| Crystal | Space group | Case | Theory | Remark | Result |
|---|---|---|---|---|---|
| F-covered monoclinic ZrO2(-111), 18.0 F atoms/nm² | - | ligand transfer F* + AlCl(CH3)2 → Cl* + AlF(CH3)2, which hands Cl to a top Zr atom (originally bonded to 5 F and 3 O; already with 1 Cl in place of as many F), 1.33 nm² cell | transition-state theory on RPBE//r2SCAN+rVV10 | r2SCAN+rVV10 missed its lab check on barriers; a lower path may exist; the starting surface has a lower form; the surface is metastable, as it has a lower form | log10 of the rate of crossing the barrier in s⁻¹ (from the gas at 1 Torr, per free site, 250 °C) -10.8; log10 of the rate of crossing the barrier in s⁻¹ (from the gas at 1 Torr, per free site, 350 °C) -9.2 |
| amorphous In-Zn oxide (In:Zn = 2:1) | - | In atom (neighbours O at 2.06, 2.12, 2.16, 2.29 and 2.38 Å; H at 1.87 Å; nearest metal In at 3.23 Å; 1.87 Å from the defect) at an O vacancy holding one H (charge +1; as H on metal; the missing O was bonded to 4 In; nearest metals In at 1.9 Å, In at 2.1 Å, In at 2.4 Å, In at 2.6 Å and In at 3.3 Å) | HSE06 on r2SCAN geometries | such values missed their lab check, which had only other elements; a learned potential made the glass | quadrupole coupling C_Q of ¹¹⁵In -223 MHz; field-gradient asymmetry η 0.45 |
| Si dangling bond back-bonded to two C and one O near the SiO2/3C-SiC(001) interface | - | 0.7 Å into the 3C-SiC from interface 1 | TASK | one site in one model; the same calculation in HSE06 failed its lab check | transition level above valence band of 3C-SiC (+1/0) 1.19 eV |
| alpha-quartz SiO2 | P3221 | Sn on Si's site next to Sn on Si's site, charge -1, spin 1/2, about C1 symmetry, nucleus: Sn with 4 O at 1.94 to 2.03 Å, part of the defect, 2.03 Å from the atom with the most spin | r2SCAN on HSE06 geometries | a lower, rearranged state exists; the isotropic part lacks core polarization | isotropic ¹¹⁹Sn hyperfine coupling a -5051 MHz; axial ¹¹⁹Sn hyperfine coupling b (A∥ = a + 2b) -108 MHz |